Calculated properties

At the rev-vdW-DF2 level, the reaction Si2H6* + Cl* → SiH3SiH2* + HCl* on Ru/Si-terminated CsCl-type RuSi(110) shows a Si-H bond length in the transition state (breaking bond) of 2.40 Å, a H-Cl bond length in the transition state (forming bond) of 1.47 Å, a TS imaginary mode frequency with a frozen slab (absolute value) of 153 cm⁻¹, a net charge on the adsorbate at the saddle point (Bader partitioning) of 0.23 e and a ΔZPE‡ (forward) of -0.09 eV.

According to rev-vdW-DF2, dissociation of adsorbed SiHF$_2$ into adsorbed SiF$_2$ and an adsorbed H atom on Si-terminated PtSi(011) (axes b < a < c) has a Si-H bond length in the transition state (breaking bond) of 1.90 Å, a TS imaginary mode frequency with a frozen slab (absolute value) of 75 cm⁻¹, a net charge on the adsorbate at the saddle point (Bader partitioning) of -0.14 e and a ΔZPE‡ (forward) of -0.06 eV.